Q: What does r²SCAN give for interstitial C in TiSi (Pnma) (under 1 bar each of CH4 and H2, if no compound forms) (remark: not checked against measurements)?
A: The log₁₀ c$_{eq}$ (dissolved C atoms per host atom, T = 100 °C) is -29.9, the log₁₀ c$_{eq}$ (dissolved C atoms per host atom, T = 400 °C) is -14.2 and the log₁₀ c$_{eq}$ (dissolved C atoms per host atom, T = 800 °C) is -6.7.

Q: What does r²SCAN give for an interstitial C atom (C$_{i}$) in Ti (P6$_{3}$/mmc, #194) (under 1 bar each of CH4 and H2, if no compound forms) (remark: this method missed its lab check on heats of solution; beyond the dilute limit, so only a formal value)?
A: The log₁₀ c$_{eq}$ (dissolved C atoms per host atom, T = 100 °C) is 18.7, the log₁₀ c$_{eq}$ (dissolved C atoms per host atom, T = 400 °C) is 12.7 and the log₁₀ c$_{eq}$ (dissolved C atoms per host atom, T = 800 °C) is 10.1.

Task: estimate the r²SCAN on rescaled RPBE geometries result for an interstitial C atom (C$_{i}$) in Ni (Fm-3m, #225) (ferromagnetic, under 1 bar each of CH4 and H2, if no compound forms) (remark: the same calculation in RPBE missed its lab check on heats of solution; this functional tends to overestimate metals' moments).
Answer: log₁₀ c$_{eq}$ (dissolved C atoms per host atom, T = 100 °C) -22.4, log₁₀ c$_{eq}$ (dissolved C atoms per host atom, T = 400 °C) -10.1 and log₁₀ c$_{eq}$ (dissolved C atoms per host atom, T = 800 °C) -4.2

Task: estimate the PBEsol on rescaled r²SCAN geometries result for an interstitial C atom (C$_{i}$) in Nb (Im-3m, #229) (under 1 bar each of CH4 and H2, if no compound forms) (remark: the same calculation in r2SCAN missed its lab check on heats of solution; beyond the dilute limit, so only a formal value).
Answer: log₁₀ c$_{eq}$ (dissolved C atoms per host atom, T = 100 °C) 4.7, log₁₀ c$_{eq}$ (dissolved C atoms per host atom, T = 400 °C) 5.1 and log₁₀ c$_{eq}$ (dissolved C atoms per host atom, T = 800 °C) 5.6

Q: What does RPBE on rescaled r²SCAN geometries give for interstitial C in Pt (Fm-3m) (under 1 bar each of CH4 and H2, if no compound forms) (remark: the same calculation in r2SCAN missed its lab check on heats of solution; run without spin, though r2SCAN would give the crystal moments)?
A: The log₁₀ c$_{eq}$ (dissolved C atoms per host atom, T = 100 °C) is -29.6, the log₁₀ c$_{eq}$ (dissolved C atoms per host atom, T = 400 °C) is -14.0 and the log₁₀ c$_{eq}$ (dissolved C atoms per host atom, T = 800 °C) is -6.6.

Q: What does RPBE on rescaled r²SCAN geometries give for an interstitial C atom (C$_{i}$) in titanium silicide TiSi$_{2}$ (Fddd, #70) (under 1 bar each of CH4 and H2, if no compound forms) (remark: not checked against measurements)?
A: The log₁₀ c$_{eq}$ (dissolved C atoms per host atom, T = 100 °C) is -35.6, the log₁₀ c$_{eq}$ (dissolved C atoms per host atom, T = 400 °C) is -17.4 and the log₁₀ c$_{eq}$ (dissolved C atoms per host atom, T = 800 °C) is -8.7.

Task: estimate the r²SCAN on rescaled RPBE geometries result for an interstitial C atom (C$_{i}$) in Fe (Im-3m, #229) (ferromagnetic, under 1 bar each of CH4 and H2, if no compound forms) (remark: the same calculation in RPBE missed its lab check on heats of solution; this functional tends to overestimate metals' moments).
Answer: log₁₀ c$_{eq}$ (dissolved C atoms per host atom, T = 100 °C) -13.8 and log₁₀ c$_{eq}$ (dissolved C atoms per host atom, T = 400 °C) -5.1

Task: estimate the RPBE on rescaled r²SCAN geometries result for an interstitial C atom (C$_{i}$) in Ni-Al compound Ni$_{3}$Al (Pm-3m, #221) (under 1 bar each of CH4 and H2, if no compound forms) (remark: not checked against measurements; run without spin, though r2SCAN would give the crystal moments; beyond the dilute limit, so only a formal value).
Answer: log₁₀ c$_{eq}$ (dissolved C atoms per host atom, T = 400 °C) -0.8 and log₁₀ c$_{eq}$ (dissolved C atoms per host atom, T = 800 °C) 1.4